Computed values

We ran HSE06-D3(BJ)//r2SCAN+rVV10 with a ωB97M-V cluster correction on the etch step (*N)SiF3 + FNO(g) → *N(NO) + SiF4(g) (FNO breaking the last Si-N back bond; once the site has reacted with 2 HF) on (0001) surface of β-Si3N4 terminated by NH2 (6.0 nm⁻²) and NH (6.0 nm⁻²) (periodic slab with a lateral area of 1.50 nm²) (remark: r2SCAN+rVV10 missed its lab check on barriers; a lower path may exist) and found that its activation barrier relative to the adsorbed reactants is 0.53 eV, its ΔE‡ measured from the separated reactants is 0.18 eV and its reverse activation energy from an intermediate is 1.74 eV. We ran r²SCAN on a complex of a F atom occupying an O lattice site and an Y atom occupying a Hf lattice site in monoclinic HfO2 (P2_1/c, No. 14) (charge 0, on the O site with 3 Hf at 2.04 to 2.14 Å, atom: F with 2 Hf at 2.11 to 2.24 Å, 1 Y at 2.24 Å and 3 O at 2.48 to 2.72 Å, part of the defect) and found that its QTAIM atomic charge of F in the ground state is -0.79 e. When hydrogen interstitial (H_i) in a-In-Ga-Sn-O with In:Ga:Sn = 4:1:1 (site-averaged value) is calculated with HISS (remark: a learned potential made the glass; not checked against measurements; some of its traps are shallow in r2SCAN, and may ionise in a larger cell), the formation energy difference ΔEf (OH adjacent to two trapped electrons − hydride, q = -1) is -0.39 eV. We ran r²SCAN on a complex of Al at a substitutional site and O in an interstitial position in Ge (at the measured lattice, charge -1, Cs symmetry, local vibrational mode: the 2nd highest of 4) and found that its mode kinetic energy fraction on the defect Al is 0.43, its mode kinetic energy fraction on the defect O is 0.37, its fraction of the mode's kinetic energy on a Ge atom 1.75 Å from the defect's O atom is 0.19 and its tilt of the defect Al atom's oscillation direction away from ⟨100⟩ is 25 °. We ran PBEsol on HSE06 geometries on F on O's site next to La on Zr's site in HfZrO4 (Pc) (polar orthorhombic phase, Hf and Zr in alternate (001) planes, charge +1, spin 1/2, on the O site with 2 Hf and 1 Zr at a mean 2.11 Å, about C1 symmetry, nucleus: O with 1 O at 2.07 Å, 1 Hf at 2.09 Å, 1 Zr at 2.12 Å and 1 La at 2.32 Å, with the most spin) (remark: a lower, rearranged state exists) and found that its isotropic ¹⁷O HFCC is -39.4 MHz, its electron–nuclear dipolar coupling constant T for ¹⁷O (A∥ = A_iso + 2T) is -69.7 MHz, its quadrupolar coupling constant χ of oxygen-17 is -6.77 MHz and its spin density integrated over the atom's Voronoi cell is 0.436 electrons. We ran r2SCAN+rVV10 on orthorhombic Pca2₁ Hf0.5Zr0.5O2 (ε = -2% (biaxial), (101) film, Hf16Zr16O64 SQS supercell, uniform P reversal, oxygen moving across the cation planes via a Pbcm structure) (remark: not checked against measurements) and found that its energy barrier to polarisation reversal, ΔEb is 125.4 meV per formula unit, its Ps = ΔP/2 along the c axis is 65.5 μC/cm² and its out-of-plane spontaneous polarization is 48.1 μC/cm². When the protonolysis reaction RuF5(g) + HI(g) → RuF4I(g) + HF(g) is calculated with PW6B95-D3(BJ)//ωB97X-D3(BJ) (remark: the same calculation in ωB97M-V missed its lab check on activation energies), the enthalpy of activation at 298 K relative to the separated reactants on the quartet path is -56.7 kJ/mol. When an O atom (neighbours Zn at 1.95 Å (which has 4 O), Zn at 2.02 Å (5 O), Zn at 2.06 Å (5 O), In at 2.29 Å (4 O); 2.26 Å from the defect) at an O vacancy with one H 4.0 Å away (charge -1; as H on metal; the missing O was bonded to 4 Zn; the metals nearest to the vacant site are In at 1.9 Å, Zn at 2.0 Å, Zn at 2.0 Å, Zn at 2.0 Å and In at 3.2 Å) in a-In-Zn-O (cation ratio In:Zn = 1:5) is calculated with r2SCAN ΔSCF (remark: not checked against measurements; a learned potential made the glass; it may ionize in a larger cell; metals trap two of the electrons, and in HSE06 such forms are almost never as stable as charge +1; without the cell's charged background, about 0.2 eV higher per unit of positive charge), the O 1s core-level binding energy shift relative to the O average in the defect-free film is -0.77 eV.